r2SCAN run on YZrCu [C2/m] finished: nearest-neighbour bond length d(Zr–Cu) = 2.79 Å, nearest-neighbour bond length d(Y–Cu) = 2.84 Å